With PBEsol, we obtain for a (100) surface slab of TaW$_{4}$Mo$_{4}$ (about 10 Å thick (on the ordered crystal's own axes), with Ti for the outermost Mo) a N(E) within ~0.2 eV of E$_{F}$ of 1.095 states/eV per atom. With PBEsol, we obtain for the (100) surface of TaPt4 in I4/m (12.5 Å film) a N(E) within ~0.2 eV of E$_{F}$ of 0.728 states/eV per atom. Calculations on LaCu$_{2}$GaSn in #129 with HISS (remark: doubtful) yield a N(E) within ~0.2 eV of E$_{F}$ of 0.357 states/eV per atom. Calculations on the (11$\bar{2}$0) surface plane of RuRh$_{2}$Pd in #166 (8.0 Å film) with r2SCAN+SOC yield a N(E) within ~0.2 eV of E$_{F}$ of 1.281 states/eV per atom.